Computed values

Al2Bi3Ga3O12 (#146) | PBE (remark: doubtful: the cell and its end members may not have kept one structure) | energy relative to the composition-weighted average of Bi3AlO6 and Ga3AlO6 in their R3 forms 27.57 meV/atom
Al2BiGa5O12 (#146) | PBEsol (remark: doubtful: the cell and its end members may not have kept one structure) | energy relative to the composition-weighted average of Bi3AlO6 and Ga3AlO6 in their R3 forms 60.92 meV/atom